Calculated properties

In2Ga2AlAs5 (space group Cm), (010) surface, thickness t = 4.1 Å by PET-OMat-S (machine-learned potential) -> surface energy 0.43 J/m2
W2GeSi3 (space group Amm2), (010) surface, thickness t = 9.2 Å by DFT-PBE -> surface energy 2.05 J/m2
rutile-type silica, (110) surface, thickness t = 8.9 Å by DFT-PBEsol -> surface energy 1.47 J/m2; vs observed: SiO2 (phase not stated): mean surface energy = 0.287 J/m² (surface free energy in vacuo)
orthorhombic rhodium germanide, (001) surface, thickness t = 13.0 Å by DFT (r2SCAN) (remark: doubtful: it includes the strain energy of another functional's geometry) -> surface energy 1.61 J/m2